Simulation summary

O_i near the m-HfO2(001)/a-SiO2 interface (0.3 Å into the monoclinic HfO2 from interface 2, bonded to 2 O at charge +2, bonded to 2 Hf + 1 Si at charge -2) was studied in HSE (remark: one site in one model; shallow levels aren't counted; the defect moves or rebonds away from this site; its depth differs with its charge), where its stable charge q for EF at the VBM of monoclinic HfO2 equals 2 e and its defect charge state favoured when the Fermi level sits at the conduction-band minimum of m-HfO2 equals -2 e.